DFT results

compound & space group & functional & bulk modulus [GPa] \\
\hline
Ba$_6$Al$_2$O$_{10}$ & I4/m, No. 87 & r2SCAN+rVV10 & 75 \\
In$_4$CuLi & I422, No. 97 & r²SCAN & 52 \\